DFT (PBEsol) gives the (110) surface of TiMoN (space group I41md) (5.9 Å film) a computed VBM–CBM gap of 0.00 eV. DFT (PBEsol) predicts that a neutral V$_\text{H}$ center in Ba$_{2}$H$_{6}$Os (space group Fm$\bar{3}$m) (36-atom host supercell) has a total spin magnetic moment of the cell of 0.998 μB and a largest on-site spin moment of 0.251 μB. r2SCAN+D3(BJ) gives a neutral V$_\text{Mg}$ center (next to 10 Mg and 2 Zn) in Mg$_{5}$Zn (space group R32) (48-atom simulation cell, Zn-rich chemical potentials) an E$_{form}$ of 0.95 eV. LAK gives an atomically thin sheet of NiO$_{2}$ (space group R$\bar{3}$m) (2-layer-thick film) an electron effective mass m* of 0.86 m₀. HSEsol predicts that a neutral Nb vacancy in VTa2NbC4 (space group I-4m2) (32-atom cell) has an electronic density of states near the Fermi level (within about 0.4 eV) of 0.267 states/eV per atom. r2SCAN meta-GGA gives a C$_\text{S}$ center in S$_{4}$V$_{5}$ (space group I4/m) (sublattice concentration 1/12) a ΔE$_{sub}$ of 2.21 eV. EV93 gives Au substituting for Si (site 1 of 3) in orthorhombic BaSi2 (space group Pnma) (1 in 32) a total spin magnetic moment of the cell of 1.012 μB and a largest on-site spin moment of 0.069 μB. r2SCAN+D3(BJ)-ATM gives Br$_{6}$Li$_{2}$Ru (space group P$\bar{3}$1m) (remark: doubtful: the run may have ended in a false, metastable or unconverged electronic or spin state) an electronic density of states near the Fermi level (within about 0.2 eV) of 0.482 states/eV per atom. PET-MAD-S 1.6 (machine-learned potential) gives a neutral W$_\text{Mo}$ center (next to 8 Mo) in Mo$_{5}$W$_{2}$ (space group I4/mmm) (35-atom simulation cell, Mo-rich chemical potentials) an E$_{form}$ of 0.00 eV. rev-vdW-DF2 gives the (110) surface of ZrTiPdIn (space group P4mm) (8.5 Å film) a work function Φ of 4.19 eV. DFT (PBEsol) gives Ni$_{13}$V$_{2}$ (space group P$\bar{1}$) an electronic density of states near the Fermi level (within about 0.4 eV) of 1.317 states/eV per atom, a Voigt–Reuss–Hill shear modulus of 102.4 GPa, an E$_{VRH}$ of 268.8 GPa, a Voigt-Reuss-Hill Poisson ratio ν$_{VRH}$ of 0.312, a longitudinal wave velocity of the polycrystalline aggregate of 6.430 km/s and a transverse wave speed c$_{T}$ in a polycrystalline solid of 3.360 km/s. PBEsol+DMFT gives a neutral Mn$_\text{Zn}$ center in Mn$_{4}$TaZn (space group F$\bar{4}$3m) (24-atom host supercell) a largest lasting magnetic moment of any d shell in the paramagnetic regime of 2.726 μB and a maximum short-time (τ = 0) d-shell moment of 3.147 μB. DFT (PBEsol) gives Ni3In2 (space group P63/mmc) an electronic density of states near the Fermi level (within about 0.4 eV) of 0.622 states/eV per atom, a Voigt–Reuss–Hill shear modulus of 59.65 GPa, an E$_{VRH}$ of 154.4 GPa, a C$_{11}$ of 227.7 GPa, a C$_{12}$ of 107.0 GPa and a C$_{13}$ of 57.91 GPa. HSE06 hybrid DFT gives a neutral V$_\text{In}$ center (13-fold site) in In$_{6}$Pd$_{5}$ (space group C2/m) (33-atom host supercell) an electronic density of states near the Fermi level (within about 0.4 eV) of 0.304 states/eV per atom. PET-MAD-S 1.6 (machine-learned potential) predicts that HgMgSTe$_{3}$Zn$_{2}$ (space group Amm2) has a Voigt–Reuss–Hill shear modulus of 17.68 GPa, an E$_{VRH}$ of 46.82 GPa, a highest Gamma-point phonon wavenumber of the calculated cell of 306.1 cm-1, an E$_{mix}$ (ref. MgZn$_{3}$STe$_{3}$ and MgHg$_{3}$STe$_{3}$, both Amm2) of -12.58 meV atom⁻¹, a Voigt-Reuss-Hill Poisson ratio ν$_{VRH}$ of 0.324 and a longitudinal wave velocity of the polycrystalline aggregate of 3.504 km/s. DFT (PBEsol) predicts that an Ag$_\text{Pt}$ center in AuMg$_{4}$PdPt$_{2}$ (space group R$\bar{3}$m) (sublattice concentration 1/8) has an electronic density of states near the Fermi level (within about 0.4 eV) of 0.332 states/eV per atom.